DFT results

1. low-temperature orthorhombic NiLa$_{2}$O$_{4}$: r2SCAN+U bandgap pressure coefficient α$_{P}$ -77.5 meV/GPa, calculated volume deformation potential of the band gap a$_{V}$ 10.7 eV, calculated dE_g^dir/d ln V 10.7 eV, d(log moment)/d(log volume) 0.08, hydrostatic bulk modulus 139 GPa